Cd2MnTe3 in P3m1 / r2SCAN+rVV10 / formation energy -0.52 eV per atom
PrAgAl2 in R-3m, (01-18) surface / r²SCAN / work function 3.59 eV
ordered AgInTe₀.₅Se₁.₅ in #5 / r2SCAN+rVV10 / density 5.79 g/cm³ / energy above competing phases 6 meV/atom / cohesive energy 3.21 eV/atom
HgZn2Se3 in Cc / DD-RSH-CAM with spin-orbit coupling / computed band gap 1.75 eV
Ca5As3 in P63/mcm / Meep, on r2SCAN / wire-grid extinction ratio at 248 nm 23.5 dB / wire-grid transmittance at 248 nm 44 %
CuMgP2O7 in P21/c, temperature: 300 / HSE / share of the heat-carrying phonons' scattering that is by four-phonon collisions at 300 K by the Boltzmann equation in HSE06 20.1 % / free path beyond which half of the heat is carried at 300 K by the Boltzmann equation in HSE06 29.9 nm
Mn₁₂Fe₁₇ in #217 / r²SCAN / volume 12.4 Å³ per atom
LiGeSbSe₃ in #156, gap: HSE06, wavelength: 1550, thickness: 500 / r2SCAN+rVV10 / computed Kane energy of the transition across the least direct gap 0.48 eV
VSe₅ in #2 / r2SCAN+rVV10 / largest atomic moment 1.22 μB / magnetisation 0.00 T / lead of parallel spins over the best other order -100 meV per magnetic atom
CsTl₃Sn in #63 / r2SCAN+rVV10 / volume 35.0 Å³ per atom
Ba₄SI₃ in #13 / r²SCAN / formation energy -1.76 eV per atom
Hg2SnGeAs4 in I-4, (211) surface / r2SCAN+rVV10 / surface energy 0.60 J/m²
Tm2PtN2 in I4/mmm / HSE (remark: 4f moments left out) / net magnetic moment 0.00 μB per atom
ZnAl2O4 spinel in Fd-3m / r²SCAN / net magnetic moment 0.00 μB per atom
K₂VF₅ in #123 / HSE06 with independent particles, at long wavelengths / long-wave birefringence by independent particles on HSE06's bands 0.029 / long-wave refractive index by independent particles on HSE06's bands 1.40
orthorhombic Ni₃(AsO₄)₂ / r2SCAN+U (remark: the magnetic order is undecided) / net magnetic moment 0.15 μB per atom
Mg6IrTl2 in P-62m / r²SCAN / volume 20.9 Å³ per atom
Fe₈O₉ in #2 / Boltzmann equation in r2SCAN+U / mean width of the phonons, as a share of their frequency, in r2SCAN+U at 300 K 3.7 %
Mg₇Au₂In in #123 / r2SCAN+rVV10 / formation energy -0.26 eV per atom
Ti₂Si in #139 / G0W0@r2SCAN / lifetime of electrons at 2 eV by G0W0 3.9 fs / inelastic mean free path of electrons at 2 eV by G0W0 1.0 nm / inelastic mean free path of electrons at 5 eV by G0W0 0.5 nm / lifetime of holes at 2 eV by G0W0 3.0 fs / inelastic mean free path of holes at 2 eV by G0W0 0.9 nm
Ag₂AlBS₄ in #82, temperature: 100 / Boltzmann equation in r2SCAN+rVV10 / mean lattice thermal conductivity at 100 K by the Boltzmann equation in r2SCAN 4.16 W/(m K) / lattice thermal conductivity in its worst direction at 100 K by the Boltzmann equation in r2SCAN 3.34 W/(m K) / ratio of the best direction's lattice thermal conductivity to the worst's at 100 K by the Boltzmann equation in r2SCAN 1.37 / mean width of the phonons, as a share of their frequency, at 100 K by the Boltzmann equation in r2SCAN 1.10 % / share of the lattice thermal conductivity that is tunnelling between modes at 100 K by the Boltzmann equation in r2SCAN 1.04 %
YAgCr₂O₈ in #119 / r²SCAN / shear modulus 29 GPa / Young's modulus 79 GPa
WCo₃ in #187 / r²SCAN / width of the hyperbolic range of photon energy 0.00 eV / chroma C* 4 / lightness L* 86.2 / redness a* -1 / yellowness b* 4 / least plasma energy over polarisations 1.87 eV
Tc8Co in I4/mmm / r²SCAN / formation energy 0.09 eV per atom